Calculated properties

[HSE06] monoclinic ZrO2 [P21/c], Cr on Zr's site, charge 0, spin 1, about C1 symmetry, nucleus: Cr with 6 O at 1.79 to 2.33 Å, part of the defect and with the most spin (remark: transition-metal guests' couplings missed their lab check; the orbital term is left out, and may be large): smallest-magnitude principal value of the ⁵³Cr hyperfine tensor = 3.69 MHz, middle ⁵³Cr hyperfine tensor eigenvalue (ordered by absolute value) = 40.7 MHz, largest-magnitude principal value of the ⁵³Cr hyperfine tensor = 43.1 MHz, core-electron part of the ⁵³Cr isotropic HFCC = 58.8 MHz